DFT results

## tetragonal CoNa5O2Te [#123]
DFT (r2SCAN) results
closest Co–O contact distance: 1.74 Å
closest Na–O contact distance: 2.34 Å
closest Na–Te contact distance: 3.22 Å

## Rb4K3O2I3 [Immm]
r2SCAN+rVV10 results
electron effective mass along [010]: 0.33 m_e
electron effective mass along a: 0.37 m_e
electron effective mass along [001]: 0.40 m_e